Computed values

Crystal & Symmetry & Functional & Static dielectric constant \\
\hline
ZrSnO$_4$ & No. 65 & PBEsol & 19 \\